First-principles data

[r2SCAN+rVV10//rev-vdW-DF2] solid C7H20BNSi (SMILES [BH3-][N+]1([Si](C)(C)C)CCCC1), molecular crystal, space group P21/c, 4 formula units per primitive cell (remark: the same calculation in rev-vdW-DF2 missed its lab check on differences between like compounds): static sublimation energy (no vibrations) = 100.5 kJ/mol, sublimation enthalpy at 298 K = 95.7 kJ/mol
[r2SCAN-D4//rev-vdW-DF2] solid Fe(C16H22Si2) (C16H22Si2 has SMILES C=C([Si](C)(C)[c-]1cccc1)[Si](C)(C)[c-]1cccc1), molecular crystal, space group P21/c, 4 formula units per primitive cell (remark: the same calculation in rev-vdW-DF2 missed its lab check on differences between like compounds): static sublimation energy (no vibrations) = 102.4 kJ/mol, sublimation enthalpy at 298 K (estimated as the static energy minus 2RT) = 97.4 kJ/mol, D4 dispersion part of the static sublimation energy = 73.3 kJ/mol
[r2SCAN-D4//rev-vdW-DF2] solid In(C4H10NO)(tBu)2 (C4H10NO has SMILES CNCCC[O-]), molecular crystal, space group Pbcn, 8 formula units per primitive cell, hypothetical packing copied from the Ga analogue (remark: the same calculation in rev-vdW-DF2 missed its lab check on differences between like compounds): static sublimation energy (no vibrations) = 115.3 kJ/mol, sublimation enthalpy at 298 K (estimated as the static energy minus 2RT) = 110.4 kJ/mol, D4 dispersion part of the static sublimation energy = 57.9 kJ/mol
[r2SCAN+rVV10//rev-vdW-DF2] solid Cd(C12H28NP2Te2)2 (C12H28NP2Te2 has SMILES CC(C)P(=[Te])(N=P([Te-])(C(C)C)C(C)C)C(C)C), molecular crystal, space group P-1, 4 formula units per primitive cell (remark: the same calculation in rev-vdW-DF2 missed its lab check on differences between like compounds): static sublimation energy (no vibrations) = 216.9 kJ/mol, sublimation enthalpy at 298 K (estimated as the static energy minus 2RT) = 212.0 kJ/mol
[rev-vdW-DF2] sublimation Hf2(acac)2(OiPr)6(s) → Hf2(acac)2(OiPr)6(g), molecular crystal, space group P-1, 1 formula unit per primitive cell, hypothetical packing copied from the Zr analogue (remark: this method missed its lab check on differences between like compounds; this functional's sublimation energies depend on the pseudopotentials): static sublimation energy (no vibrations) = 167.3 kJ/mol, sublimation enthalpy at 298 K = 165.1 kJ/mol, energy to separate the crystal into unrelaxed molecules = 174.0 kJ/mol, energy change of a free molecule on relaxing from its shape in the crystal = -6.7 kJ/mol
[PBE0-D4//rev-vdW-DF2] solid Er(C9H15O2)3(bipy) (C9H15O2 has SMILES CC(C)C(=O)C=C([O-])C(C)C), molecular crystal, space group P-1, 4 formula units per primitive cell (remark: the same calculation in rev-vdW-DF2 missed its lab check on differences between like compounds): static sublimation energy (no vibrations) = 163.0 kJ/mol, sublimation enthalpy at 298 K (estimated as the static energy minus 2RT) = 158.0 kJ/mol, D4 dispersion part of the static sublimation energy = 199.1 kJ/mol
[PBE0-D4//rev-vdW-DF2] the sublimation 1/2 In2(C8H15N2)2(Et)4(s) → InC12H25N2(g) (C8H15N2 has SMILES CCC(C)N=C1CCC[N-]1), molecular crystal, space group P21/c, 2 formula units per primitive cell, hypothetical packing copied from the Al analogue (remark: the same calculation in rev-vdW-DF2 missed its lab check on differences between like compounds; the real compound may be bridged, and far less volatile): static sublimation energy (no vibrations) = 109.8 kJ/mol, sublimation enthalpy at 298 K (estimated as the static energy minus 2RT) = 104.9 kJ/mol
[r2SCAN+rVV10//rev-vdW-DF2] solid Gd(hmds)(C10H9)2 (C10H9 has SMILES Cc1cc2cccc[c-]2c1), molecular crystal, space group P21/c, 4 formula units per primitive cell (remark: the same calculation in rev-vdW-DF2 missed its lab check on differences between like compounds): static sublimation energy (no vibrations) = 151.9 kJ/mol, sublimation enthalpy at 298 K (estimated as the static energy minus 2RT) = 146.9 kJ/mol
[rev-vdW-DF2] solid Fe(C5H4F)2 (C5H4F has SMILES Fc1cc[cH-]c1), molecular crystal, space group P21/c, 4 formula units per primitive cell (remark: this method missed its lab check on differences between like compounds; this functional's sublimation energies depend on the pseudopotentials): static sublimation energy (no vibrations) = 89.9 kJ/mol, sublimation enthalpy at 298 K = 84.0 kJ/mol, energy to separate the crystal into unrelaxed molecules = 93.6 kJ/mol, energy change of a free molecule on relaxing from its shape in the crystal = -3.7 kJ/mol
[PBE0-D4//rev-vdW-DF2] the sublimation Bi2(Et)4(s) → Bi2(Et)4(g), molecular crystal, space group P21/c, 2 formula units per primitive cell (remark: the same calculation in rev-vdW-DF2 missed its lab check on differences between like compounds): static sublimation energy (no vibrations) = 98.8 kJ/mol, sublimation enthalpy at 298 K = 95.2 kJ/mol, D4 dispersion part of the static sublimation energy = 111.1 kJ/mol